Simulation summary

Formula & Symmetry & Theory & Remark & E$_{form}$ [eV per atom] & experimental value \\
\hline
Ti3InN & Cmmm & r²SCAN+D3(BJ) & - & -1.0 & - \\
SrGa$_{2}$Po$_{4}$ & I422, tetragonal & PBEsol & - & -0.5 & - \\
titanium aluminum indium nitride Ti$_{6}$Al$_{2}$InN$_{3}$ & C2/m, monoclinic & SevenNet-0 (machine-learned potential) & - & -1.2 & - \\
Y-Au-Sn compound YAu$_{2}$Sn & I4/mmm, tetragonal & r²SCAN+SOC & - & -0.7 & - \\
Sr-Ca-Zn-Ga compound SrCaZnGa & Amm2, orthorhombic & PBEsol & - & -0.3 & - \\
Sr-Nb-Ir-Al compound SrNbIr$_{2}$Al & I$\bar{4}$m2, tetragonal & LAK & - & -0.7 & - \\
nickel indium antimonide Ni$_{6}$InSb & P$\bar{6}$m2, hexagonal & OFR2 & doubtful: it includes the strain energy of another functional's geometry & -0.1 & - \\
LiAgCl2 & I-42d & SevenNet-l3i5+D3(BJ) (machine-learned potential) & - & -1.2 & - \\
beryllium cadmium zinc selenide Be$_{4}$CdZn$_{3}$Se$_{8}$ & P3m1, trigonal & PET-MAD-S 1.6 (machine-learned potential) & - & -0.8 & - \\
ordered Sn$_{0.5}$Ge$_{2.5}$Pb$_{2}$ & R3m, rhombohedral & PET-MAD-S 1.6 (machine-learned potential) & - & 0.2 & - \\
BaZnIn3 & I4mm & MACE-MPA-0 (machine-learned potential) & - & -0.4 & - \\
nickel phosphide Ni$_{2}$P & Fm$\bar{3}$m, cubic & PET-OMat-S (machine-learned potential) & - & -0.5 & Ni2P (P-62m): formation enthalpy = -44 kcal/mol, or -0.636 eV/atom (298 K) \\